Computed values

r2SCAN+SOC gives tellurium-site antimony (Sb<sub>Te</sub>) (site 3 of 3) in CdPb<sub>5</sub>Se<sub>3</sub>Te<sub>3</sub> in P3m1 (1 out of 12) (remark: doubtful: it includes the strain energy of another functional's geometry) an energy of substitution of 1.34 eV.
r2SCAN predicts that the (110) surface of Ag<sub>2</sub>TiHf in P4mm (film thickness 4.7 Å) has a theoretical VBM–CBM gap of 0.00 eV.
PBEsol gives Cd4ZnS4Te in Imm2 a volume of 25.2 Å^3/atom.
BLYP predicts that the (110) surface of Sn<sub>3</sub>CdSe<sub>4</sub> in P4/mmm (film thickness 11.8 Å) has an ionization energy of 3.93 eV.
HSE06 gives the (11-20) surface of Sc<sub>2</sub>GeTe in R3m (film thickness 9.9 Å) (remark: doubtful: it includes the strain energy of another functional's geometry) a surface energy γ of 1.17 J/m².
PBEsol gives LiNa<sub>3</sub>O<sub>4</sub> in Cm an average electronic part of the relative permittivity of 2.543 and an isotropically averaged refractive index n(λ → ∞) of 1.595.
mBEEF gives the (11-20) surface of ZnMgS<sub>2</sub> in P3m1 (film thickness 9.7 Å) (remark: doubtful: it includes the strain energy of another functional's geometry) a surface energy γ of 0.50 J/m².
LDA gives a 2D sheet of TeAsI in P2<sub>1</sub>/m (2-layer) a theoretical smallest direct gap of 1.055 eV.
r2SCAN-L predicts that ZnSc<sub>2</sub>Mg in P4mm has a density of states N(E) averaged over approximately E<sub>F</sub> ± 0.2 eV of 1.071 states/eV per atom and an average Fermi velocity of 2.912 10⁵ m/s.
HLE17 predicts that Ba8As4SeS in F-43m (remark: doubtful) has a direction-averaged hole mass m<sub>h</sub> (harmonic mean) of 2.398 mₑ.
r2SCAN gives ZrHf<sub>6</sub>CN<sub>6</sub> in Cm a density of states N(E) averaged over approximately E<sub>F</sub> ± 0.4 eV of 0.266 states/eV per atom.
r2SCAN+SOC predicts that the (010) surface of Zr<sub>3</sub>N<sub>2</sub> in Immm (film thickness 9.0 Å) has a work function φ of 3.11 eV.
PBEsol predicts that a neutral P interstitial in In5N2P3 in Cm (30-atom cell, from the pure elements) has a formation energy E<sub>f</sub> of 2.22 eV.
PBEsol predicts that Zn substituting for Sn (site 1 of 2) in Au4Ag5InSn2 in P3m1 (1 in 8) has an energy of substitution of -0.56 eV.
PBEsol gives the (10-10) surface of NaKRbSb in P-3m1 (film thickness 9.7 Å) a CBM depth below vacuum of 2.29 eV.
HSE12s+SOC gives the (110) surface of AuCa<sub>2</sub>Sr in P4mm (film thickness 8.0 Å) a theoretical VBM–CBM gap of 0.00 eV.
LDA gives the (10-10) surface of Fe<sub>3</sub>Al (triiron aluminide) in P6<sub>3</sub>/mmc (film thickness 8.8 Å) a total magnetic moment per atom of 1.77 μB per atom.
HSEsol gives a neutral phosphorus vacancy (V<sub>P</sub>) in Ni<sub>2</sub>LiP<sub>2</sub> in I4/mmm (25 atoms per supercell) a density of states N(E) averaged over approximately E<sub>F</sub> ± 0.4 eV of 0.379 states/eV per atom.
PET-OMAD-S (machine-learned potential) gives a neutral ruthenium vacancy (V<sub>Ru</sub>) in Zn<sub>3</sub>RuLa<sub>2</sub> in R-3m (24-atom cell, chemical potentials of the pure elements) a formation energy E<sub>f</sub> of 0.86 eV.
r2SCAN gives Fe<sub>6</sub>Ho<sub>2</sub>BC<sub>3</sub> in P-6m2 (remark: doubtful: it relaxed to a cell whose proportions differ from the given one's by over 8%) a total magnetic moment per atom of 1.20 μB per atom.
LAK gives the (010) surface of PbSnSTe in P21/m (6.5 Å film) (remark: doubtful: it includes the strain energy of another functional's geometry) a surface energy γ of 0.29 J/m².
r2SCAN+rVV10 gives Ni<sub>3</sub>Pt<sub>3</sub>Co in Imm2 a theoretical VBM–CBM gap of 0.00 eV.
HSE06 predicts that the (11-20) surface of OsCoF<sub>6</sub> in R-3 (film thickness 7.8 Å) has a theoretical VBM–CBM gap of 2.05 eV.
r2SCAN+D3(BJ)-ATM gives germanium-site aluminum (Al<sub>Ge</sub>) (site 1 of 5) in Sn<sub>5</sub>Ge<sub>5</sub>Si<sub>2</sub> in P3m1 (1 out of 15) (remark: doubtful) a total magnetization of the cell of 0.342 μB and a maximum local spin moment of 0.013 μB.
PBEsol+D3(BJ) gives Li<sub>2</sub>SeI<sub>6</sub> in R-3 (remark: doubtful: it includes the strain energy of another functional's geometry) an E<sub>f</sub> of -1.04 eV/atom.
r2SCAN gives Co<sub>2</sub>MoTi<sub>3</sub>SiGe<sub>2</sub> in Pm a calculated density of 6.999 g/cm3, a mean nearest-neighbour (NN) spacing of 2.440 Å, a length of lattice vector a of 6.332 Å, a b lattice parameter of 3.520 Å, a c-axis length of 6.362 Å and a lattice parameter β (conventional cell) of 117.4 °.
PBEsol predicts that the (101) surface of Mo<sub>4</sub>VSi<sub>3</sub> in I4/mcm (film thickness 10.7 Å) has a surface energy γ of 2.71 J/m².
r2SCAN predicts that CuPt<sub>2</sub> in P3m1 has a density of states N(E) averaged over approximately E<sub>F</sub> ± 0.4 eV of 0.767 states/eV per atom.
r2SCAN predicts that the (0001) surface of Cr<sub>3</sub>N<sub>2</sub> in R-3c (film thickness 4.7 Å) has a surface energy γ of 2.00 J/m².
r2SCAN+SOC predicts that Ir<sub>12</sub>TiHf<sub>3</sub> in P4/mmm has a density of states N(E) averaged over approximately E<sub>F</sub> ± 0.4 eV of 0.702 states/eV per atom.
PBEsol gives a neutral P vacancy (site 2 of 4) in In2Al5P4Sb3 in Cm (70-atom cell, from the pure elements) a formation energy E<sub>f</sub> of 3.09 eV.
r2SCAN gives a neutral Br vacancy (site 1 of 2) in Ag4Br3I in I-42m (32-atom cell) a mean outward relaxation of the nearest neighbours around the defect of -0.932 Å and a largest host-atom relaxation distance of 0.934 Å.